CuGaSnS4 [No. 82] by r2SCAN+rVV10 -> ρ_calc 4.19 g/cm^3, E_hull (compound itself excluded from the hull) 39 meV/atom, cohesive energy E_c 3.87 eV/atom
Ga2Si2O7 [No. 12] by DD-RSH-CAM with spin-orbit coupling -> calculated band-gap energy 7.65 eV
ScWO4 [P-1] by r2SCAN+U -> ρ_calc 6.97 g/cm^3, E_hull (compound itself excluded from the hull) 22 meV/atom
HfV3O9 [No. 14] by r2SCAN+U -> calculated lowest direct bandgap 1.53 eV
Cs2Cu3NiF10 [No. 2] by r2SCAN+U -> net spin moment 0.06 μ_B/atom
Si2ON2 [No. 36], fluorine at an interstitial site by the study of a defect in HSE06 (with r2SCAN's lattice and size correction) -> donor ionisation energy E_C − E_D calculated with HSE06 5.57 eV, acceptor transition level of the defect above the valence band maximum (HSE06) 1.08 eV, HSE06 depth of the defect's deepest level from the nearer band edge 1.08 eV
Zr2AsTe2 [R-3m], (0001) surface by r2SCAN+rVV10 -> work function 5.06 eV
GeIrSe [No. 4] by r2SCAN -> net spin moment 0.00 μ_B/atom